According to r2SCAN-D4//ωB97X-D3(BJ), the gas-phase ion-pair formation e⁻ + Ni(CO)3(py) → Ni(CO)3⁻ + pyridine⁺ + e⁻ (py: pyridine) (remark: not checked against measurements; the double hybrid and the other functionals disagree) has a minimum energy thermochemically required for the reaction at 0 K of 8.30 eV.

According to HSE06 ΔSCF on r2SCAN geometries, a magnesium dopant on a silicon site (Mg_Si) in β-trisilicon tetranitride (charge -2, atom: Si with 4 N at 1.65 to 1.75 Å, 2.9 Å from the defect) (remark: such values missed their lab check; the frozen core may make Si's shifts 10 to 20% too large) has a Si 2p core-level shift (CLS) referenced to the ideal bulk crystal of -1.47 eV.

According to RPBE//r2SCAN+rVV10, the reaction Al* + 3 F* + 2 HBr(g) → Al vacancy + AlFBr2(g) + 2 HF(g) at a top Al atom (originally bonded to 3 F and 3 O) on surface-fluorinated α-Al2O3(0001), 10.2 F nm⁻² (on a reconstructed surface, cell area 1.37 nm²) (remark: r2SCAN+rVV10 missed its lab check on which materials etch; the starting site has a lower form; the surface has many rebuilt forms, and lower ones may exist) has a net reaction energy per atom removed of 3.23 eV.

At the DFT-r2SCAN level, Cl substituting for O in a stack of amorphous HfO2 sandwiched between TiN(001) electrodes, with 5.2 nm⁻² of excess O (interface 1, a-HfO2 side, 9.6 Å from the electrode's surface plane, site bonded to 4 Hf, 8.6×10¹³ /cm²) (remark: one site in one model) shows a charge state adopted at the electrode's Fermi energy of 1 e, a Bader electrons gained by the electrode from the defect of 0.34, a Bader partial charge of Cl of -0.70 e and a nearest-neighbor distance of the Cl atom, to Hf of 2.47 Å.

At the DD-PBE0 on HSE06 geometries level, a vacancy of Zr in HfZrO4 (space group Pc) (polar orthorhombic phase, Hf and Zr in alternate (001) planes, charge -1, spin 1/2, about C1 symmetry, nucleus: Hf with 7 O at 2.02 to 2.39 Å, 2.39 Å from the atom with the most spin) (remark: the state is in doubt) shows a local spin population from Voronoi analysis of 0.000 electrons.

According to scalar-relativistic ωB97M-V, the isolated neutral Sc–Pt diatomic system (state: lowest found, energy reference: free atoms) (remark: not checked against measurements) has a two-body interaction energy at 0.7 Å separation of 686.3 eV, a two-body interaction energy at 0.8 Å separation of 396.8 eV and a two-body interaction energy at 0.9 Å separation of 235.5 eV.

At the transition-state theory on rev-vdW-DF2//r2SCAN+rVV10 level, the reaction C2H5O* + H* → EtOH at a full inhibitor layer of ethanol (bound by EtOH + OH* → C2H5O* + H2O; 5.9 per nm²) on OH-terminated amorphous HfO2 (6.7 OH nm⁻²) (1.19 nm² periodic slab model) (remark: r2SCAN+rVV10 missed its lab check on layers' densities and losses; one patch of a glass that a learned potential made) shows an Arrhenius activation energy in the forward direction at 250 °C of 0.41 eV, a log10(kf/s⁻¹) at 250 °C of 9.8, a log10 of the reverse rate constant in s⁻¹ at 250 °C of 10.7, an Arrhenius desorption energy E_des of the gaseous product, T = 250 °C of 0.61 eV and a log10 k_des (k_des in s⁻¹) for the gaseous product at 250 °C of 11.4.

According to r2SCAN + Boltzmann transport with a constant relaxation time, hexagonal Mg2Ni (r2SCAN-optimized geometry) (remark: this method missed its lab check on Hall coefficients for a constant mean free path; the mean Hall coefficient's sign depends on the scattering that is assumed) has an ordinary Hall effect (OHE) coefficient in a weak a-axis magnetic field at 295 K (negative for electrons) of 1.44 ×10⁻¹⁰ m³/C, a weak-field ordinary Hall constant at 295 K for a c-axis field (positive if hole-like) of 0.656 ×10⁻¹⁰ m³/C and a direction-averaged ordinary low-field Hall coefficient RH at 295 K (negative for electrons) of 1.18 ×10⁻¹⁰ m³/C.